DFT results

With r²SCAN+rVV10, we obtain for UHg2Se2 (C2/m, #12) a states at the Fermi level per eV per atom of its element (Hg 5d) of 0.005, a states at the Fermi level per eV per atom of its element (U 6d) of 0.19, a states at the Fermi level per eV per atom of its element (U 5f) of 1.16 and a states at the Fermi level per eV per atom of its element (Se 4p) of 0.098.